Calculated properties

With r²SCAN, we obtain for a defect pair of a carbon-on-oxygen substitution and a germanium-on-silicon substitution in alpha-quartz SiO2 (ground-state configuration in each charge state) (remark: not checked against measurements) a relaxation volume in charge state -1 with the Fermi level at the valence band maximum of 12.9 Å³ and a relaxation volume in charge state -1 with the Fermi level at the conduction band minimum of -2.0 Å³.